Simulation summary

According to DFT-r2SCAN, polar o-Hf₀.₅Zr₀.₅O₂ with 3.12% of the cations replaced by Ba and 1.56% of the O sites left vacant as compensation (epitaxial constraint: polar phase (001), biaxial strain +2%, orientation of lowest energy for this phase, 1 SQS, Zr₁₆Hf₁₅BaO₆₃) (remark: not checked against measurements) has a smallest pseudocubic lattice constant of 5.007 Å, an intermediate edge length of the pseudocubic cell of 5.156 Å and a longest pseudocubic lattice parameter of 5.394 Å.

At the DFT-r2SCAN level, Feᵢ migration in molybdenum hemicarbide in Pbcn (a < c < b) shows a Bader charge on Fe in the most stable configuration of -0.13 e, a μ(Fe) in the lowest-energy state of 1.88 μ_B, a defect relaxation volume in the ground state of 12.0 Å^3, a minimum Fe-C distance in the ground state of 2.21 Å and a minimum Fe-Mo distance in the ground state of 2.33 Å.